## CaLa2Te3 in P-3m1, trigonal
PET-OMat-S (machine-learned potential) results
compression modulus: 46 GPa

## BaSr2La in P4/mmm, tetragonal
PET-OMAD-S (machine-learned potential) results
remark: doubtful: it relaxed to a cell whose proportions differ from the given one's by over 8%
compression modulus: 13 GPa

## NaGeSb in P3m1, trigonal
MACE-MPA-0 (machine-learned potential) results
compression modulus: 30 GPa

## In4N2AsSb in Pmm2, orthorhombic
DFT (PBEsol) results
compression modulus: 76 GPa